Computed values

Calculations on rhombohedral Y6Se3S2 (R-3m) with r²SCAN+rVV10 yield a width of the photon-energy range with hyperbolic dispersion of 0.00 eV and an avg. Im ε_inter for λ from 800 to 2500 nm of 37.

With DFT (r2SCAN), we obtain for TaNbW (C2/m) a width of the photon-energy range with hyperbolic dispersion of 0.00 eV and an avg. Im ε_inter for λ from 800 to 2500 nm of 31.

Calculations on Ag6Zn2Al3 (R-3m) with DFT (r2SCAN) yield a width of the photon-energy range with hyperbolic dispersion of 0.00 eV and an avg. Im ε_inter for λ from 800 to 2500 nm of 64.

With DFT (r2SCAN), we obtain for hexagonal LaCo3Si2 (lanthanum cobalt silicide) (P6/mmm) a width of the photon-energy range with hyperbolic dispersion of 0.00 eV and an avg. Im ε_inter for λ from 800 to 2500 nm of 34.